Simulation summary

| crystal | space group | case | theory | remark | result |
|---|---|---|---|---|---|
| amorphous In-Ga-Zn oxide (In:Ga:Zn = 2:1:3) | - | O atom (bonded to 2 In and 2 Zn; 3.86 Å from the defect) at interstitial H (charge -1; as a hydroxyl; nearest metals Zn at 2.4 Å, Ga at 2.4 Å, Zn at 2.4 Å, Zn at 2.7 Å and Ga at 3.1 Å) | DFT (r2SCAN) | such values missed their lab check; a learned potential made the glass; it may ionize in a larger cell; metals trap two of the electrons, and in HSE06 such forms are almost never as stable as charge +1 | ¹⁷O QCC (C_Q) 2.64 MHz; EFG asymmetry parameter η 0.19 |
| amorphous SiBCN with 8 at.% H (Si28B24N54C8H10 model) | - | reaction B-C + CH3OH → B-OCH3 + H-C of one molecule with one B-C bond, one representative bond, d(B–C) = 1.6 Å, attacked B bound to 2 N + 1 C, leaving C to 2 B + 2 Si, angles to the bond at C = 92°, 118°, 121° | transition-state theory on r2SCAN+rVV10 | not checked against measurements; the glass is a bond-switching model; other bonds change too; this glass's gap and easiest reactions may be those of defects; no tunnelling or back reaction | log10 per-bond rate (s⁻¹, equilibrated with 1 bar of gas, 400 °C) -14.9; log10 per-bond rate (s⁻¹, equilibrated with 1 bar of gas, 900 °C) -7.1 |
| Si3H8* → SiH3SiH2SiH2* + H* on Cl-precovered, Si-terminated Mo3Si(110) (8.9 Cl/nm²) | - | surface cell area 1.35 nm² | harmonic transition-state theory on RPBE//rev-vdW-DF2 | the surface itself rearranges; the layer rearranges into a higher form than its reference, and a lower one may exist; an adsorbed state may be short-lived; the barrier may be too high, as the path starts above the reactants' lowest state; the saddle has no imaginary mode on a rigid slab; the barrier may be too low, as DFT didn't follow the whole path | lg(k_rev/s⁻¹) at 300 °C, site-normalised, unit coverages 0.9 |
| gaseous CoH(OOSi(OSiH3)3)Cp(CO) | - | - | ωB97X-D3(BJ) | - | permanent electric dipole moment (μ) 6.29 D |
| adsorbed H atom on the Al-terminated RuAl(100) surface precovered with 6.5 CH3/nm² | - | surface cell area 1.07 nm² | RPBE//rev-vdW-DF2 | the same calculation in rev-vdW-DF2 missed its lab check on clean surfaces | formation energy w.r.t. H2 gas -0.19 eV; ΔΔE_ads vs. clean surface (positive = weaker binding) -0.03 eV |
| Al3 Ir1 | P63/mmc | freestanding [2-1-10]-oriented nanowire, 0.6 nm in diameter,, 8 atoms per unit cell, composition Al6Ir2 | PBEsol on rescaled r2SCAN geometries | this method missed its lab check on elements' work functions | work function Φ 4.24 eV |
| Ru(c-CCHCHCHCH)(CH3)(CO)2* → Ru(CH3)(CO)2* + c-CCHCHCHCH* on Ru(0001) | - | - | harmonic transition-state theory on rev-vdW-DF2 | this method missed its lab check on barriers; a ligand is bound by another atom than usual | lg(k_rev/s⁻¹) at 300 °C, site-normalised, unit coverages 10.9 |
| W substituting for Ti at the coincidence interface of C54 TiSi2(001) with bcc Ta(110) | - | interface of 6:15 surface cells with one solute atom in each 1.18 nm², lattices rotated 10.7° relative to each other, Ta strain components 1.6% and 0.2%, shortest cell edge a and longest c | DFT (PBEsol) | the same calculation in r2SCAN missed its lab check; an idealized interface, with no sites tried inside the Ta; the conductor would break within itself first | free-surface minus interface segregation energy per solute atom (Rice-Wang, negative = embrittling), with the solute on the Ta fracture surface 3.09 eV |
| amorphous phosphosilicate with a 1:8 phosphorus-to-silicon atom ratio (represented by Si32P4O74) | - | reaction P-O + HBr → P-Br + H-O of one molecule with one P-O bond, one 1.58 Å P–O bond picked for a low transition state and a low product, attacked P bonded to 4 O, leaving O bonded to 1 P and 1 Si at 143° to the bond | PBE0-D3(BJ) on r2SCAN+rVV10 geometries | the same calculation in r2SCAN+rVV10 missed its lab check on reaction energies; the glass is a bond-switching model | reaction energy ΔE referenced to the isolated molecule and the bare glass, negative if favorable -0.15 eV |
| SiFN(CH3)2(ads) → SiN(CH3)2(ads) + F(ads) on C54-TiSi2(131) (Si/Ti termination, a < b < c) | - | - | rev-vdW-DF2 | this method missed its lab check | intrinsic activation energy of the surface step, from the adsorbed reactant 0.11 eV |
| Mo(110)/amorphous SiO2/Mo(110) with an excess of 1.8 O atoms nm⁻² | - | Mo atom (bonded to 1 N at 2.14 Å, 8 Mo at 2.58 to 3.19 Å and 1 Si at 2.58 Å; bonded to the added N; in the electrode's outer plane) at N on O's site (1.5 Å outside the electrode's outer plane) in a stack | PBEsol ΔSCF on r2SCAN geometries | atoms' shifts narrowly missed their lab check; one small model of the interface; the stack has a lower, rebuilt form | change in the same atom's Mo 3d binding energy on introducing the defect -0.16 eV; Mo 3d binding-energy shift excluding final-state screening, vs. the same atom with no defect -0.21 eV; Mo 3d chemical shift due to final-state effects, relative to the same atom in the defect-free system 0.05 eV |
| slab model of the monoclinic Hf0.5Zr0.5O2 (001) surface (P21/c, free-standing, 6 cation layers) | - | Hf and Zr on alternating planes, 2×1 lateral cell, bare faces, 2 Ga_Hf + 1 V_O in each 53 Å² cell, dopants in the first subsurface cation plane of the face that had the lower vacuum level prior to doping | r2SCAN on r2SCAN+rVV10 geometries | the same calculation in r2SCAN+rVV10 missed its lab check; includes a lasting rearrangement of the host; the doped film is only metastable with the dopants in the middle | Ga dopant segregation energy referenced to the mid-film position, negative for favorable segregation -0.224 eV per Ga |
| clean (111) surface of Al | - | reaction ZnEt* → Zn* + Et* (further dissociation; following ZnEt2 → ZnEt* + Et*; the grafted Zn is bonded to three Al of the surface), 1.10 nm² surface cell | transition-state theory on r2SCAN+rVV10 | not checked against measurements | lg(k/s⁻¹) at 100 °C 3.1; lg(k/s⁻¹) at 200 °C 5.0; lg(k/s⁻¹) at 300 °C 6.3; lg(k/s⁻¹) at 400 °C 7.2 |
| fluorine incorporated in place of oxygen in an amorphous Ga-Zn-O network (Ga-to-Zn ratio of 1 to 5) | - | mean of the values at the individual sites | HISS | a learned potential made the glass; not checked against measurements | Fermi level, counted upwards from the conduction band minimum, at which the ion takes two electrons and parts into a neutral O vacancy and a distant ion (charge +1) -0.07 eV |
| amorphous Ga-Zn-O with Ga:Zn = 2:1 | - | Zn atom (bonded to 4 O at 1.91 to 2.11 Å), melt-quench model no. 7, without defects | r2SCAN with semicore states | such values missed their lab check; a learned potential made the glass | ⁶⁷Zn quadrupole coupling C_Q (eQV_zz/h) 35.8 MHz |
| single Sn atom adsorbed at a close-packed step of W(110) | - | - | transition-state theory on PBEsol with r2SCAN+rVV10's prefactor | the same calculation in r2SCAN+rVV10 missed its lab check on barriers | per-path rate constant for interlayer hopping down the step at 25 °C 0.26 s⁻¹; per-path rate constant for interlayer hopping down the step at 100 °C 100 s⁻¹; per-path rate constant for interlayer hopping down the step at 250 °C 91000 s⁻¹; per-path rate constant for interlayer hopping down the step at 400 °C 3.9e+06 s⁻¹ |